| crystal | symmetry | functional | result |
|---|---|---|---|
| V2RhIr | Amm2 | r2SCAN | ⟨ε_2^inter⟩ (800–2500 nm) 38 |
| Ra3Gd2MoO9 | P-3m1 | r2SCAN | μ_0M 0.66 T |
| Zn3FeInO6 | R3m | r²SCAN+U | calculated smallest valence-to-conduction band separation at the same k-point 1.85 eV |
| Ti4GaGe7 | #119 | r2SCAN | average partial charge on titanium by Bader partitioning 1.29 e; average partial charge on gallium by Bader partitioning -0.13 e; average partial charge on germanium by Bader partitioning -0.72 e |
| HfRh5P | #123 | r2SCAN | average partial charge on hafnium by Bader partitioning 1.81 e; average partial charge on rhodium by Bader partitioning -0.36 e; average partial charge on phosphorus by Bader partitioning -0.03 e |
| Pb4LuSb3O13 | R3m | HSE06 | calculated VBM–CBM gap 2.5 eV |
| Gd6ZnSi2S14 | P3 | r2SCAN | electron density-of-states effective mass 1.9 m_0; effective density of states in the conduction band at 300 K 6.4e+19 cm^-3; energy separation to the next conduction band of the same spin 0.15 eV; energy separation to the opposite-spin conduction band minimum 0.01 eV; hole effective mass 3.4 m_0; hole density-of-states effective mass 3.4 m_0 |
| OsBrCl4 | #2 | r²SCAN+rVV10 | size of the spin moment per osmium atom with spin-orbit interaction included 1.34 Bohr magnetons |
| Tl3CrS3 | #11 | r²SCAN+rVV10 | compression modulus 34 GPa |
| K4CuP2S8 | P-1 | r²SCAN+rVV10 | calculated VBM–CBM gap 0.8 eV |
| La2CuFeO6 | R-3 | r²SCAN+U | heat of formation -2.6 eV/atom |
| CrRhIr6 | #123 | r2SCAN | per-atom electron population of the occupied Cr(3d) states 5.0; E_F-referenced center of mass of the occupied Cr 3d partial DOS -2.49 eV; per-atom electron population of the occupied Rh(4d) states 8.1; E_F-referenced center of mass of the occupied Rh 4d partial DOS -3.46 eV; per-atom electron population of the occupied Ir(5d) states 7.8; E_F-referenced center of mass of the occupied Ir 5d partial DOS -3.79 eV |
| FrGdCdTe3 | Cmcm | r²SCAN+rVV10 shifted to the HSE06 gap | static refractive index n(0) 2.53; electronic dielectric constant 6.40; n at 589 nm 2.81; birefringence Δn at long wavelengths 0.155; optical birefringence at 589 nm 0.241; direct absorption edge (α = 1 μm⁻¹) 2.44 eV |
| Cs5PaF9 | Cmc21 | r2SCAN | per-atom electron population of the occupied Cs(5p) states 5.9; band center ε_5p − E_VBM of occupied Cs states -10.03 eV; per-atom electron population of the occupied Pa(6d) states 1.2; band center ε_6d − E_VBM of occupied Pa states -7.07 eV; per-atom electron population of the occupied Pa(5f) states 1.6; band center ε_5f − E_VBM of occupied Pa states -2.43 eV |
| V3Si2O8 | Pc | r²SCAN+U | average partial charge on vanadium by Bader partitioning 1.84 e; average partial charge on silicon by Bader partitioning 3.31 e; average partial charge on oxygen by Bader partitioning -1.52 e |
| LaRu2SnP | #129 | r2SCAN | plasma energy ħω_p 3.66 eV; square root of the mean-square Fermi velocity 3.68 ×10⁵ m/s; ρ_0λ product 14.8 ×10⁻¹⁶ Ω m²; lowest plasma frequency ω_p 2.63 eV; highest plasma frequency ω_p in any direction 4.08 eV; resistivity–mean free path product along the best axis 12.3 ×10⁻¹⁶ Ω m² |
| Ta6VW | #65 | r2SCAN | per-atom electron population of the occupied Ta(5d) states 4.1; E_F-referenced center of mass of the occupied Ta 5d partial DOS -1.84 eV; per-atom electron population of the occupied V(3d) states 3.8; E_F-referenced center of mass of the occupied V 3d partial DOS -1.44 eV; per-atom electron population of the occupied W(5d) states 5.0; E_F-referenced center of mass of the occupied W 5d partial DOS -1.92 eV |
| AuZr2O2 | #139 | r2SCAN | first-neighbor distance r(Zr–O) 2.16 Å; first-neighbor distance r(Au–Zr) 3.08 Å |
| SmPt3B | #99 | r2SCAN | imaginary dielectric function ε_2 (interband only) at 3 eV 17; imaginary dielectric function ε_2 (interband only) at 5 eV 7.2 |
| PbCuInCl6 | #163 | r²SCAN+rVV10 | per-atom electron population of the occupied Pb(6s) states 1.9; band center ε_6s − E_VBM of occupied Pb states -8.06 eV; per-atom electron population of the occupied Pb(6p) states 1.2; per-atom electron population of the occupied Cu(3d) states 9.8; band center ε_3d − E_VBM of occupied Cu states -0.60 eV; per-atom electron population of the occupied In(5s) states 0.8 |
| ordered Zr0.5Ti1.5As | #107 | r2SCAN | C_abs/V of a small sphere in water (400–700 nm) 17 μm²/μm³; C_abs/V of a small sphere in water (700–1350 nm) 5.1 μm²/μm³ |
| C32H22Cl2N2O4Pd | #2 | r²SCAN+rVV10 | energy separation between the two highest valence bands 0.00 eV |
| Tl2WCl8 | #12 | r²SCAN+rVV10 | main component V_zz of the EFG tensor at Tl 22.6 ×10²¹ V/m²; EFG asymmetry (Tl) 0.26; main component V_zz of the EFG tensor at W 10.3 ×10²¹ V/m²; EFG asymmetry (W) 0.77 |
| Ti2PdSb | P4/mmm | r2SCAN | first-neighbor distance r(Pd–Sb) 2.86 Å; minimum Ti–Ti interatomic distance 2.86 Å |